Calculated properties

## NaBaHfBiO$_{6}$ (space group F-43m)
DFT-PBE results
density: 7.281 g/cm^3
mean NN distance: 2.254 Å
unit-cell parameter a: 8.374 Å
Hf-site bond length averaged over the 6 nearest neighbours: 2.072 Å